First-principles data

1. gaseous RhI2, name: rhodium diiodide: PBE0-D3(BJ)//ωB97X-D3(BJ) (remark: not checked against measurements; probably a little low, as the bonds to iodine come out too short) anion vertical detachment energy 3.41 eV
2. gaseous SF4Br, name: bromotetrafluorosulfur: ωB97M-V//ωB97X-D3(BJ) (remark: not checked against measurements) anion vertical detachment energy 4.36 eV
3. gaseous Co(CO)(NO)(N2), name: carbonyl(dinitrogen)(nitrosyl)cobalt: B2GP-PLYP-D3(BJ)//ωB97X-D3(BJ) (remark: not checked against measurements; the double hybrid and the other functionals disagree; an electronic state is unsure) anion vertical detachment energy 0.76 eV
4. gaseous Mo(CO)(PMe3), name: carbonyl(trimethylphosphine)molybdenum: B2GP-PLYP-D3(BJ)//ωB97X-D3(BJ) (remark: not checked against measurements; a ground state's spin is unsure; spin-contaminated) anion vertical detachment energy 0.63 eV
5. gaseous RhCl(CO), name: carbonylchlororhodium: CCSD(T)//ωB97X-D3(BJ) (remark: not checked against measurements) anion vertical detachment energy 3.07 eV
6. gaseous MoCpCl(CO)2, name: dicarbonylchloro(cyclopentadienyl)molybdenum: PBE0-D3(BJ)//ωB97X-D3(BJ) (remark: not checked against measurements) anion vertical detachment energy 2.42 eV
7. gaseous CoH2Cl, name: chlorodihydridocobalt: ωB97M-V//ωB97X-D3(BJ) (remark: not checked against measurements; spin-contaminated) anion vertical detachment energy 3.59 eV
8. gaseous InMe(NH3), name: ammine(methyl)indium: r²SCAN-D4//ωB97X-D3(BJ) (remark: not checked against measurements; the ion is at best metastable) vertical detachment energy of the anion (weakly bound fragments) 0.39 eV
9. gaseous AsH2(NEtMe), name: (ethylmethylamino)arsine: B2GP-PLYP-D3(BJ)//ωB97X-D3(BJ) (remark: not checked against measurements; spin-contaminated; the ion is at best metastable) anion vertical detachment energy 0.97 eV
10. gaseous BH(NH3), name: amminehydridoboron: CCSD(T)//ωB97X-D3(BJ) (remark: not checked against measurements; the ion is at best metastable) vertical detachment energy of the anion (weakly bound fragments) 0.38 eV
11. gaseous OsF, name: osmium monofluoride: B2GP-PLYP-D3(BJ)//ωB97X-D3(BJ) (remark: not checked against measurements) anion vertical detachment energy 2.16 eV
12. gaseous Zr(NH2)(NMe2), name: amido(dimethylamido)zirconium: PBE0-D3(BJ)//ωB97X-D3(BJ) (remark: not checked against measurements) anion vertical detachment energy 0.40 eV
13. gaseous TiI2, name: titanium diiodide: ωB97M-V//ωB97X-D3(BJ) (remark: not checked against measurements; a ground state's spin is unsure; probably a little low, as the bonds to iodine come out too short) anion vertical detachment energy 1.75 eV
14. gaseous Si(vinyl)F3, name: trifluoro(vinyl)silane: PBE0-D3(BJ)//ωB97X-D3(BJ) (remark: not checked against measurements; the ion is at best metastable) anion vertical detachment energy 0.46 eV
15. gaseous FeH2(CO), name: carbonyldihydridoiron: PBE0-D3(BJ)//ωB97X-D3(BJ) (remark: not checked against measurements) anion vertical detachment energy 2.12 eV
16. gaseous benzotriazole: ωB97M-V//ωB97X-D3(BJ) (remark: not checked against measurements; more diffuse functions might bind the anion more; the ion is at best metastable) anion vertical detachment energy 0.00 eV